crystal, case, functional, remark, result
2-atom Nb cluster on bare Ta-terminated θ-TaN(0001), "most favorable adsorption geometry found, cluster unreacted with the surface", r2SCAN+rVV10, this method missed its lab check; the program warned about an electronic state; the slab's magnetism may be an artefact, cluster binding energy per atom vs. separated adatoms on the surface (positive = bound) 0.25 eV; energy required to detach a single atom from the cluster onto the bare surface as an isolated adatom 0.51 eV; formation energy per metal atom (reference: bulk metal) 0.37 eV; binding energy per atom relative to free atoms (positive = bound) 6.39 eV
a 4-atom Ta cluster on bare β-Si3N4(0001), "lowest form found, unreacted with the surface", HSE06+D3(BJ)//r2SCAN+rVV10, "the same calculation in r2SCAN+rVV10 missed its lab check; an atom lies within the surface; the intact adatom is only metastable; rests on an intact structure that is metastable against reacting with the surface; the surface is metastable, as it has a lower form", cluster binding energy per atom vs. separated adatoms on the surface (positive = bound) -0.50 eV
Nb4 cluster on Rh(111), "most favorable adsorption geometry found, cluster unreacted with the surface", PBEsol, the same calculation in r2SCAN+rVV10 missed its lab check, cluster binding energy per atom vs. separated adatoms on the surface (positive = bound) -0.29 eV; energy required to detach a single atom from the cluster onto the bare surface as an isolated adatom -0.45 eV; formation energy per metal atom (reference: bulk metal) 0.32 eV; binding energy relative to separate adsorbed clusters of 2 and 2 atoms (positive if bound) -0.36 eV
2-atom antimony cluster supported on the bare (10-10) surface of wurtzite ZnO, "most favorable adsorption geometry found, cluster unreacted with the surface", PBEsol, the same calculation in r2SCAN+rVV10 missed its lab check, cluster binding energy per atom vs. separated adatoms on the surface (positive = bound) 0.94 eV; energy required to detach a single atom from the cluster onto the bare surface as an isolated adatom 1.89 eV; binding energy per atom relative to free atoms (positive = bound) 2.79 eV
supported Ti_3 cluster on hydroxylated α-Al2O3(0001) at a bridging-OH density of 15.3 nm⁻², "lowest-energy isomer located, incl. any surface reaction", rev-vdW-DF2, "the same calculation in r2SCAN+rVV10 missed its lab check; includes the adatoms' reaction with the surface's H; it reacts with the surface, and a lower structure may well be missing", cluster binding energy per atom vs. separated adatoms on the surface (positive = bound) -1.13 eV
a 2-atom Nb cluster on bare rutile TiO2(110), "lowest form found, unreacted with the surface", HSE06+D3(BJ)//r2SCAN+rVV10, the same calculation in r2SCAN+rVV10 missed its lab check; rests on an intact structure that is metastable against reacting with the surface; the program warned about an electronic state; its magnetic state differs between methods; depends on the slab's thickness, cluster binding energy per atom vs. separated adatoms on the surface (positive = bound) 0.70 eV; energy required to detach a single atom from the cluster onto the bare surface as an isolated adatom 1.40 eV; binding energy per atom relative to free atoms (positive = bound) 4.88 eV
"5-atom Rh nanocluster on the CH3-capped Si(111) surface, one CH3 per top Si atom", "most favorable adsorption geometry found, cluster unreacted with the surface", PBEsol, the same calculation in r2SCAN+rVV10 missed its lab check; may include a change of the surface itself; an atom lies within the surface; the lowest form lies wholly beneath the top layer; a much lower form may have been missed; the flat form isn't level, cluster binding energy per atom vs. separated adatoms on the surface (positive = bound) 0.86 eV; energy required to detach a single atom from the cluster onto the bare surface as an isolated adatom 1.04 eV
Mn_3/ML-MoS2 (ML = monolayer), "most favorable adsorption geometry found, cluster unreacted with the surface", rev-vdW-DF2, the same calculation in r2SCAN+rVV10 missed its lab check; rests on an intact structure that is metastable against reacting with the surface; its magnetic state differs between methods, cluster binding energy per atom vs. separated adatoms on the surface (positive = bound) 0.67 eV; energy required to detach a single atom from the cluster onto the bare surface as an isolated adatom 1.28 eV
Fe5 cluster on Mo(110), "most favorable adsorption geometry found, cluster unreacted with the surface", RPBE, the same calculation in r2SCAN+rVV10 missed its lab check, cluster binding energy per atom vs. separated adatoms on the surface (positive = bound) 0.26 eV; energy required to detach a single atom from the cluster onto the bare surface as an isolated adatom 0.27 eV; formation energy per metal atom (reference: bulk metal) 0.24 eV; binding energy per atom relative to free atoms (positive = bound) 4.03 eV; binding energy relative to separate adsorbed clusters of 3 and 2 atoms (positive if bound) 0.50 eV
Mn_4 cluster on the clean RuO2(110) surface, "most favorable adsorption geometry found, cluster unreacted with the surface", r2SCAN+rVV10, this method missed its lab check; rests on an intact structure that is metastable against reacting with the surface; the slab's magnetism may be an artefact, cluster binding energy per atom vs. separated adatoms on the surface (positive = bound) -0.01 eV; energy required to detach a single atom from the cluster onto the bare surface as an isolated adatom 0.15 eV; binding energy per atom relative to free atoms (positive = bound) 3.90 eV
2-atom Co nanocluster on the (101) face of α-cristobalite SiO2 carrying 2.4 Me3SiO groups/nm² and 2.4 OH groups/nm², "most favorable adsorption geometry found, cluster unreacted with the surface", r2SCAN+rVV10, this method missed its lab check; may include a change of the surface itself; an atom lies within the surface; rests on an intact structure that is metastable against reacting with the surface, cluster binding energy per atom vs. separated adatoms on the surface (positive = bound) 0.94 eV; energy required to detach a single atom from the cluster onto the bare surface as an isolated adatom 1.88 eV
Mn_6 cluster on the clean GaAs(110) surface, "most favorable adsorption geometry found, cluster unreacted with the surface", PBEsol, "the same calculation in r2SCAN+rVV10 missed its lab check; a larger cell may hold a lower, longer shape; rests on an intact structure that is metastable against reacting with the surface; its magnetic state differs between methods; the flat form isn't level", cluster binding energy per atom vs. separated adatoms on the surface (positive = bound) 0.39 eV; binding energy per atom relative to free atoms (positive = bound) 2.98 eV; binding energy relative to separate adsorbed clusters of 3 and 3 atoms (positive if bound) 0.14 eV
Nb_2 cluster on the clean W-terminated WC(0001) surface, "most favorable adsorption geometry found, cluster unreacted with the surface", RPBE, the same calculation in r2SCAN+rVV10 missed its lab check, cluster binding energy per atom vs. separated adatoms on the surface (positive = bound) 0.26 eV; energy required to detach a single atom from the cluster onto the bare surface as an isolated adatom 0.53 eV; formation energy per metal atom (reference: bulk metal) 0.77 eV; binding energy per atom relative to free atoms (positive = bound) 5.61 eV